[DFT-PBEsol] Hf₂Ta₃Bi₄ (Cm), at the lattice parameters of Hf₂Ta₃Sb₄: theoretical bandgap energy = 0.00 eV
[DFT-PBEsol] PbO2 (Pnma): theoretical bandgap energy = 0.00 eV [measured: PbO2 (β, P42/mnm): optical gap 1.7 eV]
[DFT-HSE06] Ba₂IrRhSb₂F₂ (P4̄m2): theoretical bandgap energy = 0.00 eV
[DFT-PBEsol] Pb₃Zn₂Te₅ (Cm): theoretical bandgap energy = 0.22 eV
[DFT-HSE06] In₆N₃P₂As (Pmm2): theoretical bandgap energy = 0.00 eV
[PBEsol0] In₂Al₅Sb₆As (R3m): theoretical bandgap energy = 1.28 eV
[WC] CrO (P42/mmc), -1.6% biaxial strain in the (001) plane: theoretical bandgap energy = 0.55 eV
[DFT-PBEsol] zinc blende CdO: theoretical bandgap energy = 0.00 eV [measured: CdO (Fm-3m): optical gap 2.5 eV (direct)]
[rev-vdW-DF2] TeAs₂ (P3̄m1), at 0.5 gigapascals: theoretical bandgap energy = 0.00 eV
[DFT-HSE06] SrPbGe2O6 (Fm-3m), +1.5% uniaxial strain along [111], other dimensions held: theoretical bandgap energy = 1.10 eV
[HSE12s] MgNb₃Ir₂NiIn₂ (Amm2): theoretical bandgap energy = 0.00 eV
[r²SCANh] Mg₃N₂ (P3̄m1), -3% (112̄0) biaxial strain: theoretical bandgap energy = 3.18 eV [measured: unstrained Mg3N2 (anti-bixbyite, Ia-3): band gap 2.8 eV]
[LAK] Pb₅GeO₈ (P1̄): theoretical bandgap energy = 2.72 eV
[DFT-HSE06] CaY2Au2AgIn3 (Amm2): theoretical bandgap energy = 0.00 eV
[DFT-HSE06] MgB₄ (Pnma), +2.4% (100) biaxial strain: theoretical bandgap energy = 0.67 eV
[DFT-HSE06] FeC₄O₄ (Ibam): theoretical bandgap energy = 3.18 eV
[ωB97X] Mg₂NiPdO₆ (R3): theoretical bandgap energy = 7.86 eV
[DFT-PBEsol] Zn₂Bi₂O₇ (C2/m), at the lattice parameters of Zn₂V₂O₇: theoretical bandgap energy = 0.00 eV
[DFT-PBEsol] Zn2HgS2Te (I-4m2), at 6 GPa: theoretical bandgap energy = 0.56 eV
[optB88-vdW] SrAg₄Ge₃ (P4/mmm), at the lattice parameters of SrZn₄Ge₃: theoretical bandgap energy = 0.00 eV
[DFT-r2SCAN] MgZn₅ (P6̄2m), at the lattice parameters of AuZn₅: theoretical bandgap energy = 0.00 eV [measured: unstrained MgZn5 (phase not stated): band gap 0 eV (metallic, no gap)]
[HSE06+D3] C₂Cl₄N₃P (Cmcm), +1% (001) biaxial strain: theoretical bandgap energy = 4.99 eV
[DFT (LDA)] RbMgBiCl6 (P312), at 3 GPa: theoretical bandgap energy = 3.67 eV
[DFT-r2SCAN] NpAsTe (P4/nmm), +3% uniaxial strain along [001]: theoretical bandgap energy = 0.00 eV